{"formula": "ScCo/AlN (10-10) Schottky junction", "xc": "r2SCAN", "interfacial energy [J m-2]": 1.56}
{"formula": "LaAlO3 (110) [Pm-3m] on a NiSi2 (110) [Fm-3m] substrate", "xc": "r2SCAN+rVV10", "remark": "an idealized interface; this method failed its lab check", "inverse interfacial capacitance density including ionic relaxation [m²/F]": 0.0, "relaxed-ion equivalent oxide thickness change ΔEOT [Å]": 0.0}
{"formula": "P21/m HfS3(001) on F-43m GaSb(110)", "xc": "r2SCAN+rVV10 with HSE06 band edges", "valence band step from GaSb to HfS3 [eV]": -1.74, "conduction band step from GaSb to HfS3 [eV]": -0.42}
{"formula": "interface between Au (111) and HfSiO4 (101)", "xc": "r2SCAN+rVV10", "remark": "this method failed a lab check: a work of adhesion's change between two substrates", "ideal work of separation [J m-2]": 0.94, "work of adhesion (lesser of the work of separation and twice the metal surface energy) [J m-2]": 0.94, "wetting angle θ [°]": 104}
{"formula": "BaS3 (001) [P-421m] deposited on BaTe (100) [Fm-3m]", "xc": "r2SCAN+rVV10 with HSE06 band edges", "valence band step from BaTe to BaS3 [eV]": -1.65, "conduction band step from BaTe to BaS3 [eV]": -1.25}
{"formula": "R-3m Bi(0001) on R3m BaTiO3(11-20)", "xc": "r2SCAN+rVV10", "minimum atom–atom distance between film and substrate [Å]": 3.07, "dipole potential step across the interface [eV]": 0.30}
{"formula": "I4/mmm Gd2BiO2(001) on F-43m ZnS(100)", "xc": "r2SCAN+rVV10", "minimum atom–atom distance between film and substrate [Å]": 2.96, "dipole potential step across the interface [eV]": -1.73}
{"formula": "Y3Al5O12 (110) [Ia-3d] deposited on GeTe (11-20) [R3m]", "xc": "r2SCAN+rVV10 with HSE06 band edges", "valence band step from GeTe to Y3Al5O12 [eV]": -3.88, "conduction band step from GeTe to Y3Al5O12 [eV]": 1.67}
{"formula": "PtSi(110)/Si0.5Ge0.5(111) interface with P substituted for Ge or Si", "case": "at a coverage of 1.25 × 10¹⁴ atoms cm⁻²", "xc": "HSE06", "remark": "a lone dopant may differ; an idealized interface; the same calculation in r2SCAN failed its lab check", "site energy when replacing germanium in the interior of Si0.5Ge0.5, with the main interface site taken as zero [eV]": 1.24, "site energy for Ge-site substitution in the third atomic plane of Si0.5Ge0.5 (referenced to the main interfacial site) [eV]": 0.47, "E(Si site, 1st atomic layer of PtSi) − E(main interface site) [eV]": 0.00, "site energy when replacing silicon in the interior of PtSi, with the main interface site taken as zero [eV]": 1.99}
{"formula": "amorphous HfSrO3 on GaN", "xc": "dielectric-dependent PBE0", "remark": "a learned potential made the glass", "theoretical E_g,ins [eV]": 5.637}
{"formula": "GaP (110) [F-43m] on a LaGaO3 (001) [Pnma] substrate", "xc": "r2SCAN+rVV10", "ideal work of separation [J m-2]": 1.47, "minimum atom–atom distance between film and substrate [Å]": 1.97, "dipole potential step across the interface [eV]": 1.60}
{"formula": "Pd (111) [Fm-3m] on a GaTe (20-1) [C2/m] substrate", "xc": "r2SCAN+rVV10", "minimum atom–atom distance between film and substrate [Å]": 2.57, "dipole potential step across the interface [eV]": 1.02}
{"formula": "bilayer of VRhTe4", "xc": "r2SCAN+rVV10", "remark": "this method failed a lab check: work of separation", "W_sep [J m-2]": 0.428}
{"formula": "PbF2 (111) [Fm-3m] covered by TiSi2 (001) [Fddd]", "xc": "r2SCAN+rVV10 with HSE06 band edges", "remark": "this method failed a lab check: a barrier's change between two metals on one substrate", "barrier height Φ_Bp [eV]": 4.23}
{"formula": "ZnSe/Si0.03125Ge0.96875 heterostructure, (110) orientation, at the in-plane lattice constant of Ge", "xc": "HSE06 + spin-orbit coupling", "remark": "this method failed a lab check: barrier for electrons", "conduction band step from ZnSe to Si0.03125Ge0.96875 [eV]": -0.039}
{"formula": "Fm-3m TaC(100) on Fm-3m HfO2(111)", "xc": "r2SCAN+rVV10", "minimum atom–atom distance between film and substrate [Å]": 2.04, "dipole potential step across the interface [eV]": 0.14}
{"formula": "GeTe (111) [Fm-3m] on a BaSnF6 (11-20) [R-3] substrate", "xc": "r2SCAN+rVV10", "ideal work of separation [J m-2]": 0.21, "minimum atom–atom distance between film and substrate [Å]": 2.78, "dipole potential step across the interface [eV]": 0.01}
{"formula": "SrSi/Si (001) Schottky junction, with Pt segregation", "xc": "r2SCAN", "interfacial energy [J m-2]": 0.07}
{"formula": "I4/mmm Ba2ZrO4(001) on I-42m Ag2BaGeS4(001)", "xc": "r2SCAN+rVV10", "ideal work of separation [J m-2]": 0.47, "minimum atom–atom distance between film and substrate [Å]": 2.18, "dipole potential step across the interface [eV]": -1.68}
{"formula": "amorphous Hf0.8Al0.2O1.9 on Si3Ge", "xc": "r2SCAN", "remark": "a learned potential made the glass; this method failed its lab check", "insulator density [g/cm3]": 7.823, "optical permittivity of the dielectric": 3.777}
{"formula": "Al0.5Ga0.5Sb/Al0.625Ga0.375Sb heterostructure, (001) orientation, at the in-plane lattice constant of GaSb", "xc": "HSE06 + spin-orbit coupling", "conduction band step from Al0.5Ga0.5Sb to Al0.625Ga0.375Sb [eV]": 0.061, "valence band step from Al0.625Ga0.375Sb to Al0.5Ga0.5Sb [eV]": 0.056, "theoretical band gap of Al0.5Ga0.5Sb [eV]": 1.184, "theoretical band gap of Al0.625Ga0.375Sb [eV]": 1.302}
{"formula": "TaSi2 on InGaP2(110)", "xc": "r2SCAN with HSE06 band edges", "remark": "this method failed a lab check: a barrier's change between two contacts on one III–V crystal; this method failed a lab check: a barrier's change between two nitrides or other such compounds on Si or Ge", "barrier height Φ_Bn [eV]": 0.86, "barrier height Φ_Bp [eV]": 0.88}
{"formula": "β-Al0.5In0.5GaO3/β-Al0.75In0.25GaO3 heterostructure, (010) orientation, at the in-plane lattice constant of β-Al0.75In0.25GaO3", "xc": "a dielectric-dependent hybrid + spin-orbit coupling", "remark": "this method failed a lab check: barrier for holes", "valence band step from β-Al0.75In0.25GaO3 to β-Al0.5In0.5GaO3 [eV]": 0.212}
{"formula": "MgAl2O4 (100) [Fd-3m] deposited on NiO (100) [Fm-3m]", "xc": "r2SCAN+rVV10 with HSE06 band edges", "valence band step from NiO to MgAl2O4 [eV]": -2.32, "conduction band step from NiO to MgAl2O4 [eV]": 0.32}